Relaxed structures from a DFT study of the reaction Ta(CH3)3Cl* → Ta(CH3)2Cl* + CH3* on Al-terminated Al3Ta(110) precovered with 2.9 C2H5 per nm²

They can include metastable forms and reference structures, such as a clean host or a free molecule. Learned potentials proposed many of the starting structures, and made any amorphous part.

A slab (Al66C8H20Ta18), relaxed in rev-vdW-DF2 with the first 48 atoms held:
112
Lattice="10.8783 0 0 -2.7196 12.8247 0 0 0 25" pbc="T T F"
Al 1.36 2.138 6
Al 4.079 2.138 6
Al 6.799 2.138 6
Al 9.518 2.138 6
Al -1.36 6.412 6
Al 1.36 6.412 6
Al 4.079 6.412 6
Al 6.799 6.412 6
Al -1.36 10.687 6
Al 1.36 10.687 6
Al 4.079 10.687 6
Al 6.799 10.687 6
Al 0 0 7.36
Ta 2.72 0 7.36
Al 5.439 0 7.36
Ta 8.159 0 7.36
Ta 0 4.275 7.36
Al 2.72 4.275 7.36
Ta 5.439 4.275 7.36
Al 8.159 4.275 7.36
Al 0 8.55 7.36
Ta 2.72 8.55 7.36
Al 5.439 8.55 7.36
Ta 8.159 8.55 7.36
Al 1.36 2.138 8.72
Al 4.079 2.138 8.72
Al 6.799 2.138 8.72
Al 9.518 2.138 8.72
Al -1.36 6.412 8.72
Al 1.36 6.412 8.72
Al 4.079 6.412 8.72
Al 6.799 6.412 8.72
Al -1.36 10.687 8.72
Al 1.36 10.687 8.72
Al 4.079 10.687 8.72
Al 6.799 10.687 8.72
Ta 0 0 10.079
Al 2.72 0 10.079
Ta 5.439 0 10.079
Al 8.159 0 10.079
Al 0 4.275 10.079
Ta 2.72 4.275 10.079
Al 5.439 4.275 10.079
Ta 8.159 4.275 10.079
Ta 0 8.55 10.079
Al 2.72 8.55 10.079
Ta 5.439 8.55 10.079
Al 8.159 8.55 10.079
Al 1.372 2.129 11.396
Al 6.809 2.144 11.389
Al 9.529 2.135 11.41
Al 1.359 6.413 11.37
Al 6.798 6.412 11.371
Al 1.348 10.697 11.396
Al 4.07 10.689 11.413
Al 6.789 10.682 11.389
Al 4.087 2.141 11.496
Al -1.357 6.422 11.491
Al 4.074 6.403 11.491
Al -1.367 10.685 11.496
Ta 5.494 4.276 12.741
Ta 8.103 8.55 12.739
Ta 2.719 0.001 12.755
Ta 8.159 0.001 12.791
Ta 0.04 4.271 12.765
Ta 2.678 8.553 12.766
Al 5.426 0.067 13.016
Al 2.782 4.26 13.023
Al 8.212 4.33 12.996
Al 5.386 8.495 12.99
Al -0.063 8.566 13.021
Al 8.171 12.758 13.009
Al 1.372 2.104 14.009
Al 6.836 2.188 14.004
Al 9.547 2.152 14.047
Al 1.353 6.409 13.965
Al 6.798 6.411 13.962
Al 6.763 10.635 14.004
Al 1.348 10.721 14.009
Al 4.05 10.675 14.051
Al 4.104 2.169 14.369
Al 4.077 6.4 14.361
Al 9.509 6.449 14.361
Al -1.383 10.663 14.365
C 4.159 2.191 16.386
C -1.358 6.397 16.382
C 4.121 6.462 16.377
C -1.454 10.623 16.381
H -0.743 4.311 16.639
H 3.935 1.165 16.726
H 6.317 2.046 16.749
H 3.309 2.814 16.725
H 5.712 3.713 16.674
H 8.379 4.544 16.66
H 3.777 5.476 16.742
H 6.268 6.093 16.665
H -0.406 6.838 16.732
H 8.725 7.078 16.734
H 3.366 7.198 16.702
H 5.822 7.814 16.687
H -1.235 9.577 16.666
H 8.373 10.793 16.681
H -0.751 12.643 16.842
H 0.527 11.424 16.872
C 5.46 2.696 17.015
C 9.337 4.996 16.972
C 5.485 6.807 16.985
C -0.536 11.598 17.119
H 5.418 2.717 18.118
H 9.349 5.003 18.075
H 5.478 6.779 18.089
H -0.63 11.519 18.215
